Simulation summary

Ni5Al3 (No. 65) by GGA-PBEsol => ΔEf -0.53 eV per atom
Ta2SiC (No. 44), on the lattice of W2SiC by HSE => lowest zone-center optical phonon frequency (negative if imaginary) 120.8 1/cm
SrPd2Pt2Ag (Imm2) by WC => calculated electronic band gap 0.00 eV
MgLu2O4 (No. 74) by r²SCAN => ΔEf -3.49 eV per atom
V6RuMo (P4/mmm) by PET-OMAD-S (machine-learned potential) => elastic stiffness constant C44 37.27 GPa, Poisson's ratio (Hill) 0.380, aggregate compressional wave velocity VP 5.931 km/s, transverse acoustic velocity vT in polycrystalline form 2.613 km/s, θD^el 371.9 K
AgCuZnSiTe4 (No. 82) by HSE03+SOC => calculated Eg^dir 0.594 eV, directionally averaged hole effective mass (harmonic mean) 0.163 m_e, G_Hill 20.92 GPa, Young's modulus (Voigt–Reuss–Hill average) 54.75 GPa, elastic stiffness constant C11 66.11 GPa, elastic stiffness constant C12 38.48 GPa
Ba2ZnIn (No. 123) by r²SCAN => DOS within ~0.2 eV of EF 0.726 states/eV per atom, average vF 3.931 10⁵ m/s, unscreened plasma energy averaged over polarisation directions 3.364 eV, Drude ħω_p (ab-plane component) 2.840 eV, intraband plasma frequency ωp (E ∥ c) 4.222 eV, bulk resistivity × MFP, directional mean 23.24 10⁻¹⁶ Ω m²
ZrRu2Si (No. 225) by GGA-PBEsol => volume 14.5 Å³ per atom
SrAg2SiS3Se (P1) by r²SCAN => volume 22.8 Å³ per atom
La2O2ClI (P4mm) by mBEEF (remark: doubtful: it relaxed to a cell whose proportions differ from the given one's by over 8%) => ΔEf -3.32 eV per atom
BaPtAu4 (No. 65), at 1 GPa by r²SCAN => unit-cell parameter a 5.780 Å, unit-cell parameter b 9.834 Å, lattice constant c 4.500 Å, volumetric mass density 14.55 g/cm3, mean nearest-neighbor separation 2.857 Å, minimum distance from Au to its nearest neighbors 2.739 Å
half-Heusler CuMgBi by DFT-LDA => ΔEf -0.13 eV per atom
Ta4CN3 (No. 10) by GGA-PBEsol => lowest zone-center optical phonon frequency (negative if imaginary) 117.8 1/cm, electron-phonon coupling strength λ 0.348, average distance an electron travels between collisions at room temperature 7.698 nm
MgGa2Se2Te2 (No. 5), +2% biaxial strain in the (100) plane, other dimensions held by MACE-MPA-0 (machine-learned potential) => total energy per atom referenced to zero strain 5.238 meV atom⁻¹, direction-averaged in-plane stress σip (positive for tension) 1.334 GPa
MgZn5S3Se3 (No. 156) by GGA-PBEsol => average electron effective mass 0.14 m_e
In2Al3As4Sb (No. 8) by MACE-MPA-0 (machine-learned potential) => volume 26.7 Å³ per atom
Rb2AgZrOF5 (No. 107) by DFT-LDA => average electron effective mass 0.53 m_e
MAX-phase Ti2CGe, +0.5% biaxial strain in the (10-10) plane by r2SCAN+D3(BJ)-ATM => DOS within ~0.2 eV of EF 0.385 states/eV per atom, total energy per atom referenced to zero strain 0.763 meV atom⁻¹, direction-averaged in-plane stress σip (positive for tension) 1.803 GPa
In2GeS (No. 166) by HSE => DOS within ~0.2 eV of EF 0.346 states/eV per atom, average vF 9.281 10⁵ m/s
MgZnSi2Sb3P (No. 1) by HSE => volume 26.3 Å³ per atom
YSnAs2 (No. 123) by r²SCAN (remark: doubtful) => DOS within ~0.4 eV of EF 0.288 states/eV per atom
Sb4Te4SeS (No. 10) by HSE06+D3(BJ) => calculated electronic band gap 0.15 eV
Cd2Ag3 (Immm), -3% uniaxial strain along [001] by vdW-DF3-opt1 => DOS within ~0.2 eV of EF 0.280 states/eV per atom
1T-hafnium disulfide (No. 164) by r2SCAN+D3(BJ) => unit-cell parameter a 3.630 Å, lattice constant c 5.878 Å, volumetric mass density 6.008 g/cm3, mean nearest-neighbor separation 2.540 Å, mean bond length at the Hf site for 6-fold coordination 2.540 Å [measured: a = 3.64, c = 5.84 Å (hexagonal), density = 6.03 g/cm³ (hexagonal, theoretical density)]